First-principles data

PbGe2SSe2 in P3m1 by optB88-vdW => E_form -0.43 eV per atom